Calculated properties

We ran HSEsol on PdTeSe (P3m1) (1 + 1 superlattice) and found that its calculated energy gap is 0.00 eV.
We ran M06-SX on CdPbP2 (I-42d) and found that its calculated energy gap is 0.21 eV.
We ran PBEsol+D3 on ordered In0.5Ga0.5P0.5Sb0.5 (P2221, orthorhombic) and found that its calculated energy gap is 0.00 eV.
When ordered ZnSe0.25Te0.75 (R3m, rhombohedral) is calculated with hybrid DFT (HSE06), the calculated energy gap is 1.68 eV.
We ran GLLB-SC on α-cristobalite SiO2 (P41212) and found that its calculated energy gap is 10.02 eV. Experimentally, SiO2 (phase not stated) has a band gap of 9.0 eV (300 K).
We ran DFT (r2SCAN) on Ce2NiZn3 (Pmm2, orthorhombic) and found that its calculated energy gap is 0.00 eV.
We ran DFT (r2SCAN) on ZrPdPtSiGe (C222, orthorhombic) (2 + 2 superlattice) and found that its calculated energy gap is 0.00 eV.
When Fe4Pt6CoNi (P4/mmm, tetragonal) (1 + 1 superlattice) is calculated with hybrid DFT (HSE06), the calculated energy gap is 0.00 eV.